Simulation summary

crystal  symmetry  case  method  remark  formation energy per atom [eV per atom]  lab value
tetragonal PtNiCu6  #123  -  DFT (PBE)  -  -0.06  -
GaB7P8  Pmm2  -  rev-vdW-DF2  -  0.14  -
monoclinic ordered In0.5Sc0.25Al0.25N  #8  -  PET-OMat-S (machine-learned potential)  -  -0.71  -
YAP (YAlO3)  -  -  DFT (PBEsol)  -  -3.47  formation enthalpy = -1813.4 kJ/mol (perovskite, 298 K)
monoclinic ordered La4N2S1.5Se1.5  #6  -  MACE-MPA-0 (machine-learned potential)  -  -1.93  -
hexagonal WAsBr  #187  -  vdW-DF  doubtful: it includes the strain energy of another functional's geometry  0.20  -
orthorhombic FeCoNi2  #25  -  RPBE  -  -0.07  -
tetragonal MnNi2  #139  -  rev-vdW-DF2  not the ground state  0.01  -
trigonal Nb2TiO6  #164  -  SevenNet-0 (machine-learned potential)  -  -2.51  -
AlTaO4  Pc  -  DFT (PBE)  -  -2.86  -
orthorhombic SnVGe2  #25  -  DFT (PBEsol)  -  0.48  -
tetragonal CdCu  #99  -  PET-OMAD-S (machine-learned potential)  -  0.03  -
ZrTi2N3  Immm  -  DFT (PBE)  doubtful: it includes the strain energy of another functional's geometry  -1.67  -
orthorhombic Ni3Au3Sn2  #25  -  DFT (PBE)  -  -0.02  -
hexagonal ZrSiC2  #186  -  DFT (PBEsol)  -  0.00  -
monoclinic Sc2NbSbO8  #8  -  r2SCAN meta-GGA  -  -2.91  -
orthorhombic Cs2PtBr3F3  #42  -  r²SCAN+D3(BJ)+SOC  doubtful: it includes the strain energy of another functional's geometry  -1.85  -
LiCuCl2  Pmn21  -  r2SCAN meta-GGA  doubtful: it includes the strain energy of another functional's geometry  -1.30  -
tetragonal ScPS4  #82  -  DFT (PBEsol)  -  -0.81  -
cubic Laves phase LuAl2  -  -  PET-MAD-S 1.6 (machine-learned potential)  -  -0.51  -
rhombohedral Zn7S4Se3  #160  R3m ordered phase, 29% dissimilar pairs  r2SCAN meta-GGA  -  -0.91  -
monoclinic Ir2Co5Ni  #12  -  MACE-MPA-0 (machine-learned potential)  -  0.04  -
rhombohedral Li2NbOsS6  #148  -  DFT (PBE)  doubtful: it includes the strain energy of another functional's geometry  -0.60  -
HCrO2  Pmn21  -  DFT-LDA  not the ground state  -1.88  Cr2O3(H2O) (phase not stated): formation enthalpy = -358 kcal/mol (298 K)
tetragonal Sn2PbSi  #115  -  PET-MAD-S 1.6 (machine-learned potential)  -  0.19  -
cubic HfZrPtAl  #216  -  PET-OMat-S (machine-learned potential)  -  -0.38  -
Pt2Pd4Ge2Si  Pm  -  DFT (PBEsol)  doubtful: it includes the strain energy of another functional's geometry  -0.58  -
auricupride (Cu3Au)  -  -  PET-OMat-S (machine-learned potential)  -  -0.05  formation enthalpy = -26.8 kJ/mol (L12)
orthorhombic Na4SbTaAs4  #23  -  DFT (PBE)  -  -0.34  -
tetragonal Ti4IrNi3  #123  -  DFT (PBE)  doubtful: it includes the strain energy of another functional's geometry  -0.47  -
hexagonal WSe3  #191  -  r2SCAN meta-GGA  doubtful: it includes the strain energy of another functional's geometry  0.16  -
tetragonal La2MoFeSn2  #115  -  DFT (PBE)  -  -0.19  -